{"compound": "α-bismuth ferrite", "method": "r²SCAN+U, under hydrostatic pressure", "bulk modulus under hydrostatic pressure [GPa]": 107}
{"compound": "Be₂CuBS₄", "space_group": "I-42m", "method": "r²SCAN+rVV10, under hydrostatic pressure", "bulk modulus under hydrostatic pressure [GPa]": 111}
{"compound": "CaMgMn2O4", "space_group": "Pmn21", "method": "r²SCAN, under hydrostatic pressure", "bulk modulus under hydrostatic pressure [GPa]": 110}
{"compound": "MoZn₃O₄", "space_group": "P4₂/mmc", "method": "r²SCAN+U, under hydrostatic pressure", "bulk modulus under hydrostatic pressure [GPa]": 142}